## wurtzite MgTe (space group P63mc), neutral Mg vacancy, 36-atom cell
PBE0 results
calculated max. energy gap near E_F: 2.550 eV
calculated energy of the lowest unoccupied state relative to the highest occupied state: 0.883 eV
net magnetic moment of the simulation cell (spin only): 2 μB
largest local spin magnetic moment μ_spin: 0.300 μB
observed: undoped MgTe (β, wurtzite, P63mc): band gap = 3.49 eV (direct)